PBEsol on HSE06 geometries predicts that the (Si<sub>As</sub> + Zn<sub>Ga</sub>) complex in gallium arsenide GaAs (charge -1, spin 1/2, about C3v symmetry, nucleus: As with 1 Zn at 2.43 Å and 3 Ga at 2.43 to 2.44 Å, 4.02 Å from the atom with the most spin, mean of 3 alike) has a quadrupole coupling constant e²qQ/h of ⁷⁵As of -50.0 MHz and a local spin population from Voronoi analysis of 0.034 electrons.